DFT results

With r²SCAN, we obtain for tetragonal Sc$_{15}$Ru$_{20}$In$_4$Ga [I4/m] a magnetization M of 0.00 μ_B/atom.